| formula | case | functional | remark | energy of the crystal that it was cut from relative to the bulk monoclinic (P21/c) phase [meV per cation] |
|---|---|---|---|---|
| free-standing (001) slab of polar orthorhombic (Pca21) ZrO2 with 6 cation layers | polar c axis, 2 HF adsorbed on each surface per 27 Å² cell, surfaces labeled by the as-cut polarization | PBEsol on r2SCAN+rVV10 geometries | not checked against measurements | 52.3 |
| free-standing (001) slab of polar orthorhombic (Pca21) HfO2 with 8 cation layers | without surface passivation, polar axis along [001], surfaces designated by the film's polarization as cut | r2SCAN+rVV10 | not checked against measurements | 44.8 |
| a free-standing (112) film of 8 cation layers cut from tetragonal (P42/nmc) Hf0.5Zr0.5O2 | indexed on a 3.6 × 3.6 × 5.2 Å cell, Hf and Zr in alternate planes, with 1 × (O replaced by NH) on each face per 37 Å² cell | r2SCAN+rVV10 | not checked against measurements | 94.9 |